Task: estimate the DFT-r2SCAN result for Sr2Fe2O5 [Ima2].
Answer: bulk modulus K 128 GPa

Task: estimate the DFT-r2SCAN result for the tetragonal N12 W4 Zr3 (221) surface [P4/nbm].
Answer: γ_surf 1.28 J/m^2

Q: What does DFT-HSE06 give for rhombohedral Cu1 Lu1 O2 [R-3m] (temperature: 300)?
A: The lattice part of the thermal conductivity parallel to c at 300 K (Boltzmann transport theory, HSE06 hybrid DFT) is 34.94 W/(m·K).

Q: What does DFT-PBEsol give for tetragonal Cs1 La1 Ni8 P8 Sr2 [P4/nmm]?
A: The E_f is -0.82 eV/atom.

Q: What does DFT-r2SCAN give for the rhombohedral Gd2 O3 (0001) surface [R-3c]?
A: The γ_surf is 1.43 J/m^2.

Q: What does r²SCAN+rVV10 give for the trigonal Hf3 Se4 Te2 (2-1-13) surface [P31m]?
A: The γ_surf is 0.49 J/m^2.

Q: What does r²SCAN+rVV10 give for the orthorhombic Al1 As4 Na1 (001) surface [Pnma] (remark: may be polar)?
A: The γ_surf is 0.72 J/m^2.

Q: What does r²SCAN+U give for orthorhombic Ag1 Cu3 O2 [Ibam]?
A: The average volume per atom is 14.1 A^3/atom.

Q: What does DFT-r2SCAN give for triclinic Cu3 O8 Ta2 [P-1]?
A: The magnetization M is 0.00 μB/atom.

Q: What does DFT-r2SCAN give for tetragonal Mo4 Re1 Si3 [I4/mcm]?
A: The magnetization M is 0.00 μB/atom.

Task: estimate the DFT-r2SCAN result for monoclinic Cd1 Mg1 Sb4 Zn2 [P21].
Answer: calculated E_g 0.51 eV

Task: estimate the r²SCAN+rVV10 result for triclinic B2 H10 P2 [P1].
Answer: E_f -0.12 eV/atom

Task: estimate the DFT-r2SCAN result for monoclinic Ba1 Mg1 Nd1 O6 Ta1 [P21].
Answer: shear modulus G 80 GPa and tensile modulus 202 GPa

Q: What does Boltzmann equation in PET-MAD, on a structure that the potential relaxed and DFT didn't give for monoclinic Ag1 Al1 Se2 [P21/c] (temperature: 300)?
A: The average phonon thermal conductivity at 300 K from Boltzmann transport with an ML potential is 0.41 W/(m·K), the maximum directional lattice thermal conductivity κ_lat at T = 300 K (BTE with MLIP force constants) is 0.47 W/(m·K), the lattice contribution to the thermal conductivity at 300 K, minimized over direction (Boltzmann equation, ML interatomic potential) is 0.38 W/(m·K), the ratio of largest to smallest principal lattice thermal conductivity at 300 K from the phonon Boltzmann equation with a machine-learnt potential is 1.24, the MLIP-BTE average κ_lat at 300 K with no isotope scattering is 0.41 W/(m·K) and the MLIP-BTE average phonon linewidth normalized by frequency at 300 K is 5.76 %.

Task: estimate the linear response in r²SCAN result for tetragonal B1 Be4 C1 [P4/mmm] (spin-orbit: if heavy).
Answer: dimensionless e-ph coupling constant 0.42

Task: estimate the TASK result for tetragonal O26 Sn7 Ti6 [P-421m].
Answer: calculated E_g^dir − E_g (TASK) 0.00 eV

Task: estimate the r²SCAN+U result for orthorhombic Ni1 O5 Pd4 [Cccm].
Answer: average volume per atom 12.2 A^3/atom

Task: estimate the DFT-r2SCAN result for cubic Mg3 N3 O1 W1 [Pm-3m].
Answer: lowest principal plasma energy 5.07 eV, ω_p,mid/ω_p,max (principal values) 1, flat-surface solar absorptance 45 %, luminous transmittance in daylight (10 nm film) 88 %, −ε_1/ε_2 at 633 nm 0.00 and reflectivity at 633 nm 1 %

Task: estimate the r²SCAN, from the Fermi surface result for orthorhombic Cu1 F24 Ni8 [Pmmm].
Answer: mean intraband plasma frequency 2.08 eV

Q: What does DFT-r2SCAN give for orthorhombic Ba2 Mn3 O10 Pb1 Sr1 [Cmc21]?
A: The largest atom-resolved magnetic moment is 2.42 Bohr magnetons, the saturation magnetic polarisation J_s is 0.00 T and the energy advantage of parallel spin alignment over the best alternative arrangement is -25 meV per magnetic atom.

Q: What does DFT-r2SCAN give for hexagonal Co9 Ge8 Sn1 [P-6m2]?
A: The shear modulus G is 99 GPa and the tensile modulus is 250 GPa.

Q: What does DFT-r2SCAN give for TiCu3Si2 [P4/nmm]?
A: The bulk modulus K is 145 GPa.

Q: What does DFT-r2SCAN give for phenakite-type Be2GeO4?
A: The D_calc is 3.89 g/cm³, the energy above the lowest-energy combination of other phases is -14 meV per atom and the E_coh per atom is 5.76 eV/atom.
In experiments on Be2GeO4 (R-3), the density is 3.868 g/cm³ (R-3).

Q: What does r²SCAN+rVV10 give for Sn4O3F2 [R3]?
A: The calculated E_g is 2.26 eV.

Q: What does r²SCAN, for the best-conducting or the mean polarisation give for rhombohedral Cu1 Li3 S8 [R-3]?
A: The lowest plasmon excitation energy (polarization-averaged or polarized along the best-conducting direction) is 1.88 eV.

Q: What does Boltzmann equation in r²SCAN give for cubic Cl6 Cs2 Mg1 Sn1 [Fm-3m] (temperature: 300)?
A: The average frequency-normalised phonon linewidth at 300 K (Boltzmann transport, r2SCAN) is 22.34 %.

Task: estimate the DFT-r2SCAN result for triclinic Ga1 O6 Si2 Tl1 [P1].
Answer: average volume per atom 15.4 A^3/atom

Q: What does DFT-r2SCAN give for MgHfAuB3 [P-3m1]?
A: The D_calc is 10.07 g/cm³, the energy above the lowest-energy combination of other phases is 104 meV per atom, the E_coh per atom is 5.65 eV/atom and the electronic density of states at the Fermi level N(E_F) is 0.11 per eV per atom.

Task: estimate the DFT-r2SCAN result for the triclinic Cl6 Cu2 Ga2 Hg3 S2 (10-1) surface [P-1].
Answer: γ_surf 0.08 J/m^2

Task: estimate the DFT-HSE06 result for tetragonal Be5 S1 Te4 [I-4m2].
Answer: calculated smallest valence-to-conduction band separation at the same k-point 2.47 eV

Q: What does r²SCAN+rVV10 give for orthorhombic Cd2 Ga1 S2 Sb1 [Cmc21]?
A: The average volume per atom is 26.1 A^3/atom.

Task: estimate the r²SCAN+rVV10 with the gap of HSE06, with independent particles result for orthorhombic Fe2 Ru1 Se3 Te3 [Pmn21].
Answer: 365 nm k value of the film 2.50 and n_film(365 nm) 4.01